The B_C–P_C pair in 4H-carborundum (4H polytype, charge +1, spin 1/2, on the quasi-cubic site of C and the quasi-cubic site of C, about C1 symmetry, nucleus: Si with 3 C at 1.87 to 1.88 Å and 1 B at 2.01 Å, 2.01 Å from the atom with the most spin) was studied in PBEsol on HSE06 geometries (remark: the isotropic part lacks core polarization), where its ²⁹Si isotropic hf coupling (A_xx + A_yy + A_zz)/3 equals -33.7 MHz and its b(²⁹Si) (A∥ = a + 2b) equals -16.4 MHz.